## Y3CuAl3 (P-1)
HSE06 hybrid DFT results
density of states within about 0.4 eV of the Fermi level: 0.575 states/eV per atom

## La3Cu (P4/mmm), (110) slab, film thickness 10.3 Å
SevenNet-l3i5 (machine-learned potential) results
surface energy: 0.42 J/m2

## Zr2TiGeO8 (Cmmm), S substituting for O (next to 1 Ge and 2 Zr), 1 in 32
MACE-MPA-0 (machine-learned potential) results
substitution energy: 3.90 eV

## Rh4CoGa5 (P4/mmm), (110) surface, 8.4 Å film
HSE06 hybrid DFT results
remark: doubtful: it includes the strain energy of another functional's geometry
surface energy: 1.45 J/m2

## ordered La4As2.5P0.5 (I-4)
HSE06 hybrid DFT results
density of states within about 0.4 eV of the Fermi level: 0.747 states/eV per atom

## Ba2Zn2O2SeTe (P3m1)
HSE06 hybrid DFT results
volume: 24.6 Å³/atom

## Nb4Ru5Ir (P-1)
r2SCAN meta-GGA results
lattice constant a: 4.739 Å
lattice constant b: 5.444 Å
lattice constant c: 6.573 Å
density: 11.50 g/cm³
mean distance to the nearest neighbour: 2.652 Å
shortest distance between two atoms: 2.643 Å

## TiSnSSe3 (Cm), nanosheet, layer count 1
DFT-LDA results
density of states within about 0.2 eV of the Fermi level: 0.250 states/eV per atom